Computed values

Within LDA, the Ti4MoIr5 (101) surface (space group P4/mmm, #123) (8.5 Å thick film) (remark: doubtful: it includes the strain energy of another functional's geometry) is found to have a surface energy of 3.29 J/m².